First-principles data

half-Heusler PtYbSb, (110) surface plane, 4.6 Å film; PBEsol; density of states within about 0.2 eV of the Fermi level 4.700 states/eV per atom
In2AlCu9 [Immm]; HSE06 (remark: doubtful: it includes the strain energy of another functional's geometry); energy of mixing from Cu3Al and Cu3In in the Fm-3m structure -0.560 meV/atom